First-principles data

[PBEsol on HSE06 geometries] zinc-blende GaAs (F-43m), vacancy of Ga next to interstitial H, charge 0, spin 1, about Cs symmetry, nucleus: As with 4 Ga at 2.45 to 2.47 Å, 4.04 Å from the atom with the most spin, mean of 2 alike (remark: the ground state is unsure; not a gapped ground state in this method): CQ(⁷⁵As) = 6.38 MHz, net spin within the atom's Voronoi cell = 0.040 electrons